| formula | space group | functional | result |
|---|---|---|---|
| Li₃CuCl₄ | Pm3̄m | r²SCAN+rVV10 | mean electron effective mass 0.35 m_e |
| gamma-ZrH | P42/mmc | r2SCAN meta-GGA | lowest optical vibration 150 cm⁻¹; highest vibration at Γ, without the longitudinal shift 1316 cm⁻¹; frequency of H with the other atoms held 1230 cm⁻¹ |